Simulation summary

1. monoclinic Br5 I1 Mg2 Pb1 (space group Pm): HSE06@PBE computed band gap 3.56 eV
2. orthorhombic Pd1 Sn4 (space group Ccce), (0 0 1) facet, 6.5 Å thick film: DFT-LDA (remark: doubtful) electronic DOS in a window of about ±0.2 eV centered on the Fermi energy 0.504 states/eV per atom
3. ZB indium phosphide, (1 1 0) facet, 8.3 Å thick film: DFT (PBE) computed lowest direct bandgap 1.323 eV [lab value: bulk InP (sphalerite, F-43m): band gap = 1.35 eV (at Γ)]
4. A15 trichromium silicide, Si_Cr (q = 0) center, 32-atom supercell: DFT (PBE) mean outward NN displacement Δr around the defect 0.006 angstrom, largest atomic shift in the host crystal 0.023 angstrom
5. hexagonal Pb1 Se2 Ta1 (space group P-6m2), (11-20) facet, 6.8 Å thick film: DFT-LDA vacuum work function 4.48 eV
6. orthorhombic Ge1 O4 Si1 (space group Cmmm), V_Si (q = 0) center, 24-atom supercell: DFT (r2SCAN) mean outward NN displacement Δr around the defect 0.129 angstrom, largest atomic shift in the host crystal 0.191 angstrom
7. tetragonal Cd1 O2 Zn1 (space group P-4m2): SevenNet-0 (machine-learned potential) G_VRH 27.59 GPa, E_VRH 76.52 GPa, ν (Hill average) 0.387, longitudinal sound velocity v_l (polycrystalline) 5.001 km/s, speed of sound (shear waves, polycrystal) 2.150 km/s, elastic-constant Debye temperature T_D 296.0 K
8. tetragonal neodymium cuprate (space group I4/mmm): DFT (PBEsol) magnetic moment 0.80 Bohr magnetons per atom
9. orthorhombic C1 Si1 Ti2 (space group Imm2), (1 0 0) facet, 4.4 Å thick film: DFT (PBEsol) vacuum work function 4.29 eV
10. AlInO3 (space group P63/mmc): DFT (PBEsol) lattice parameter a 3.254 angstrom, unit-cell edge length c 11.90 angstrom, ρ_calc 5.777 g/cc, ⟨d_NN⟩ 1.940 angstrom, closest atom–atom distance 1.879 angstrom
11. fcc nickel, (1 1 1) facet, 8.1 Å thick film: EAM (force field) surface energy γ 1.79 J m-2 [lab value: Ni (Fm-3m): mean surface energy = 2.28 J/m² (crystal-vapor)]
12. tetragonal Au3 Cu1 (space group P4/mmm), (1 1 0) facet, 8.1 Å thick film: rev-vdW-DF2 computed band gap 0.00 eV [lab value: bulk Au3 Cu1 (ordered L1_2, Pm-3m): band gap = 0 eV (metallic, no gap)]
13. tetragonal barium tetrafluorostannate (space group P4/nmm), nanosheet, 1-layer slab: PBEsol+D3(BJ) cleavage energy E_cl 0.55 J m-2
14. monoclinic Al2 Co1 Ni1 (space group P2₁), (0 0 1) facet, 4.6 Å thick film: DFT (PBE) (remark: doubtful: it includes the strain energy of another functional's geometry) surface energy γ 1.95 J m-2
15. 3C-SiC (space group F-43m), (110) surface, 4.6 Å film, hydrogen-capped: revPBE (remark: doubtful: it includes the strain energy of another functional's geometry) excess energy per unit surface area vs. the bulk and free H₂ molecules -0.104 J m-2
16. cobalt disilicide, film with its surfaces parallel to the (110) planes, ~11 Å thick, outermost Si replaced by Cu: RPBE computed band gap 0.00 eV
17. tetragonal Al2 As1 P1 (space group P-4m2), (1 0 0) facet, 9.9 Å thick film: PBE+D3 ionization potential (IP) 5.44 eV
18. Hf2AgCd (space group P4mm), neutral Ag-on-Hf antisite (next to 4 Ag and 8 Hf), under -1.5% of biaxial strain in the (001) plane, 32-atom cell, from the pure elements: DFT (PBE) defect formation energy 0.83 eV
19. Na6ZnSn2 (space group C2/m), (010) surface, 8.1 Å film: PET-OMAD-S (machine-learned potential) surface energy γ 0.40 J m-2
20. tetragonal Co1 Ni1 Pt1 (space group I4mm): DFT (PBEsol) softest optical mode frequency at q = 0 (negative if unstable) 138.2 cm^-1
21. Tl3AsSeS2 (space group Cm): DFT (PBE) computed band gap 1.14 eV
22. monoclinic Ge2 Se1 Te1 (space group Cm), (0 1 0) facet, 6.1 Å thick film: DFT (PBEsol) ionization potential (IP) 4.80 eV
23. tetragonal rutile tin dioxide, (1 0 0) facet, 11.9 Å thick film: HSE06@PBE ionization potential (IP) 9.33 eV [lab value: SnO2 (P42/mnm): ionisation energy = 8.6 eV]
24. rhombohedral Cd1 S4 Se1 Zn4 (space group R3m), (11-20) facet, 7.9 Å thick film: DFT (PBE) computed lowest direct bandgap 2.036 eV
25. γ-TiCu, (1 0 0) facet, 4.6 Å thick film: DFT (PBE) (remark: doubtful: it includes the strain energy of another functional's geometry) surface energy γ 1.98 J m-2
26. ScCu2InO4 (space group P-3m1), Zn substituting for In, under -1% of biaxial strain in the (0001) plane, 1 in 4: DFT (r2SCAN) net spin magnetization integrated over the cell 1 Bohr magnetons, max. atomic spin moment m_s 0.119 Bohr magnetons
27. monoclinic Ge4 Si1 (space group C2/m), (1 0 0) facet, film thickness: 11.6 Å, termination: H: DFT (PBE) CBM depth below vacuum 3.77 eV
28. hexagonal Al1 Pb1 Zr4 (space group P-6m2): EAM (force field) K_0 103 GPa
29. trigonal Al1 As1 Ga2 Sb2 (space group P3m1), (11-20) facet, 4.2 Å thick film: DFT (PBEsol) surface energy γ 0.49 J m-2
30. Mo2SSe2Te (space group P3m1): r2SCAN+D3(BJ) lattice parameter a 3.325 angstrom, unit-cell edge length c 13.10 angstrom
31. rhombohedral Be3 S2 Se2 Zn1 (space group R3m), (11-20) facet, 5.4 Å thick film: WC ionization potential (IP) 6.12 eV
32. MoSi2-type FeAl₂ (space group I4/mmm), (1 0 0) facet, 8.9 Å thick film: DFT-LDA (remark: doubtful) surface energy γ 2.94 J m-2